Computed values

r2SCAN meta-GGA gives a BaSrSbI(11-20) slab (R3m) (9.8 Å film) a VBM depth below vacuum of 3.58 eV.
HISS gives the (100) surface of ScAsS (P4/nmm) (7.3 Å film) a VBM depth below vacuum of 5.51 eV.
r2SCAN+rVV10 predicts that a sheet of In2TeSe (P-3m1) (1 layer) (remark: doubtful) has a VBM depth below vacuum of 5.67 eV.
HSE12 gives a Cs2IrCl4Br2(100) slab (I4/mmm) (3.7 Å film) (remark: doubtful: this k-mesh is coarse for a metal) a VBM depth below vacuum of 7.29 eV.
r2SCAN+D4 predicts that the (010) surface of LiCaGaN2 (P21/c) (13.8 Å film) has a VBM depth below vacuum of 3.99 eV.
DFT (PBEsol) gives the (10-10) surface of Cs2ScCoBr6 (P-3m1) (13.1 Å film) a VBM depth below vacuum of 3.30 eV.
DFT-LDA gives an isolated sheet of Ge2SeTe (Pmc2_1) (1 layer) a VBM depth below vacuum of 4.58 eV.
DFT (PBEsol) predicts that the (001) surface of SiO2 (P21/c) (12.3 Å film) has a VBM depth below vacuum of 8.31 eV. In experiments on SiO2 (amorphous), the ionisation energy is 9.4 eV.
BEEF-vdW gives a film, in (11-20) orientation, of Sr2AsI (about 9 Å thick (on the ordered crystal's own axes), with N for the outermost As) a VBM depth below vacuum of 3.07 eV.
r2SCAN meta-GGA predicts that a CsH(10-10) slab (P6_3/mmc) (11.2 Å film) has a VBM depth below vacuum of 2.31 eV.
r2SCAN meta-GGA predicts that a MgNiO3(0001) slab (R-3) (18.0 Å film) has a VBM depth below vacuum of 7.68 eV.
r2SCAN meta-GGA gives a Sr5Sn2(001) slab (C2/c) (4.2 Å film) a VBM depth below vacuum of 2.40 eV.
DFT (PBEsol) gives the (101) surface of Zn2GeTe4 (I-42m) (10.6 Å film) a VBM depth below vacuum of 5.13 eV.
r2SCAN+D3(BJ) predicts that an isolated sheet of Pt2S3Se (Cm) (1 layer) (remark: doubtful) has a VBM depth below vacuum of 6.60 eV.
HSE06 hybrid DFT gives a Ga4NP3(11-20) slab (P3m1) (7.4 Å film) a VBM depth below vacuum of 5.89 eV.
HSE06 hybrid DFT predicts that a Sr2CuCrO3S(100) slab (P4/nmm) (7.7 Å film) has a VBM depth below vacuum of 4.18 eV.